Simulation summary

* Ni5CuAl4 (P4/mmm, No. 123): MACE-MPA-0 (machine-learned potential) arithmetic mean of the Voigt and Reuss shear moduli 62.06 GPa, Young's modulus E in the Hill approximation 165.5 GPa, single-crystal elastic constant C11 192.8 GPa, single-crystal elastic constant C12 155.8 GPa, single-crystal elastic constant C13 146.6 GPa, single-crystal elastic constant C33 209.3 GPa
* YPtAu2 (I-4m2), neutral Pt-on-Au antisite (site 1 of 2), 36-atom cell: r2SCAN mean radial displacement of the defect's first coordination shell (positive outward) -0.022 angstrom, maximum host-atom displacement Δr_max 0.061 angstrom
* AlBiO4 (Cmmm): MACE-MPA-0 (machine-learned potential) formation energy -1.8 eV/atom
* Hf3Rh2CuGaAl2 (Cm), Zn substituting for Al, 1 in 6: PBEsol substitution energy E_sub 0.5 eV
* Lu2ScAlO6 (R3, No. 146), Zr_Sc, on 1 of 4 sublattice sites: PBEsol theoretical largest gap near E_F 3.320 eV, theoretical electronic gap between occupied and empty levels 0.522 eV
* Rh5PtNi2 (I4/mmm), neutral Ni vacancy, 32-atom cell, from the pure elements: r2SCAN defect formation energy 1.7 eV
* D022 VAl3 (I4/mmm), Pd substituting for V, 1 in 9: r2SCAN+SOC average DOS within approximately ±0.4 eV of the Fermi level 0.247 states/eV per atom
* Sn2PtSe6 (C2/m), Cl substituting for Se (next to 1 Pt and 2 Sn), 1 in 18: MS1 (remark: doubtful: it includes the strain energy of another functional's geometry) substitution energy E_sub 0.1 eV
* Sc3PdAl3Si2 (10-10) surface (P-62m, No. 189), thickness t = 17.1 Å: WC average DOS within approximately ±0.2 eV of the Fermi level 0.392 states/eV per atom
* MgZrPtPd (F-43m, No. 216): HSE06 average DOS within approximately ±0.4 eV of the Fermi level 0.493 states/eV per atom
* Tl2ReCl2Br4 (C2/m, No. 12): optB86b-vdW (remark: not the ground state) total magnetic moment per atom 0.3 μB/atom
* B2NP (P-4m2, No. 115): PBEsol (remark: without LO-TO splitting) maximum zone-center phonon frequency (no LO-TO splitting) 974 cm-1
* ThAsS (101) surface (P4/nmm, No. 129), thickness t = 3.6 Å: SG4 average DOS within approximately ±0.2 eV of the Fermi level 0.899 states/eV per atom
* InAl5N4As2 (R3, No. 146), neutral V_As (next to 4 Al), supercell of 48 atoms: HSE06 theoretical largest gap near E_F 1.444 eV, theoretical electronic gap between occupied and empty levels 0.000 eV
* BaAlBO3F2 (P-62c, No. 190), Cd_Al, on 1 of 6 sublattice sites: r2SCAN net spin magnetisation per cell 1 μ_B, maximum site-projected spin moment 0.156 μ_B
* ordered HfS1.75Se0.25, neutral V_S (site 4 of 7) in a sheet, 36-atom supercell, referenced to the pure elements: HSE06 (remark: doubtful: it includes the strain energy of another functional's geometry) defect formation energy 4.2 eV
* Zn2Sn2NAs3 (C2, No. 5): HSE12 theoretical largest gap near E_F 0.626 eV, theoretical electronic gap between occupied and empty levels 0.626 eV
* Ta2WN3 (11-20) surface (P-6m2, No. 187), thickness t = 5.8 Å: r2SCAN average DOS within approximately ±0.2 eV of the Fermi level 0.534 states/eV per atom
* La2Ir2Al3 (C2/m, No. 12): PET-OMAD-S (machine-learned potential) arithmetic mean of the Voigt and Reuss shear moduli 32.60 GPa, Young's modulus E in the Hill approximation 88.21 GPa, ν_H 0.353, longitudinal wave speed c_L in a polycrystal 4.076 km/s, transverse elastic wave velocity in the polycrystal 1.944 km/s, θ_D from elastic constants 238.1 K
* Zr4TaN4 (I4/m, No. 87), neutral V_Ta, 36-atom supercell, referenced to the pure elements: optPBE-vdW (remark: doubtful: it includes the strain energy of another functional's geometry) defect formation energy 2.4 eV
* Cs2Li3GaO4 (Ibam), N substituting for O, 1 in 16: r2SCAN net spin magnetisation per cell 1 μ_B, maximum site-projected spin moment 0.669 μ_B
* ZrAuZn4 (P6/mmm), neutral Zn vacancy, 36-atom cell, from the pure elements: HSE06 (remark: doubtful: it includes the strain energy of another functional's geometry) defect formation energy 0.3 eV
* L12 Ni3Ge (311) surface (Pm-3m, No. 221), thickness t = 4.3 Å: r2SCAN WF 4.8 eV
* InGa2AlAs4 (Pm, No. 6), neutral V_Al, 32-atom supercell, referenced to the pure elements: r2SCAN defect formation energy 4.0 eV